With DFT (PBEsol), we obtain for PdPtSe2 (space group #164) an elastic constant C13 of 112.7 GPa, an elastic constant C33 of 201.8 GPa, an elastic constant C44 of 5.27 GPa, a Poisson's ratio (Voigt–Reuss–Hill average) of 0.465, a polycrystalline longitudinal sound velocity of 3.782 km/s and a S-wave velocity of the polycrystalline material of 0.965 km/s.

With DFT (PBEsol), we obtain for ScInN2 (space group #12) a formation energy per atom of -0.93 eV atom⁻¹.

With DFT (PBE), we obtain for Pb6S5Se (space group #164) (remark: doubtful: the gap is so narrow that the bands may be inverted) a CBM effective mass of 0.12 mₑ.

Calculations on KNaF2 (space group #166) with DFT (PBE) yield a lowest zone-center optical phonon frequency (negative if imaginary) of 124.3 cm-1, a mean clamped-ion dielectric constant of 1.937, a mean long-wavelength refractive index of 1.392 and a Δn (n_e − n_o) of 0.003.

Calculations on KLiMn3O6 (space group #5) (at 12 GPa) with DFT-LDA yield a maximum spin magnetic moment on a single atom of 3.241 μ_B.

Calculations on RuCu2Al6 (space group #69) with DFT (PBEsol) yield a V/N of 16.1 Å^3/atom.

Calculations on rock-salt baria with HSE06 hybrid DFT yield a calculated energy gap of 3.36 eV. Measurements on it find a band gap of 3.8 eV.

Calculations on MnNiC2O6 (space group R-3) with DFT (PBEsol) yield a Hill-averaged shear modulus G_H of 56.79 GPa, a Hill-averaged Young's modulus of 148.1 GPa, an elastic constant C11 of 253.3 GPa, an elastic constant C12 of 102.0 GPa, an elastic constant C13 of 81.88 GPa and an elastic constant C33 of 146.2 GPa.

With GFN1-xTB (tight binding), we obtain for GeC4Si3 (space group #156) (at 5 GPa) a V/N of 11.4 Å^3/atom.

With SCAN, we obtain for LaTiAl2O6 (space group #121) a net spin moment of 0.10 μ_B/atom.

Calculations on TaIrS4 (space group Pmn21) with PBE+D3(BJ) yield a maximum distance from S to its first-shell neighbors of 2.585 Å.

With r2SCAN meta-GGA, we obtain for Mg2HfTiO6 (space group #225) a V/N of 12.1 Å^3/atom.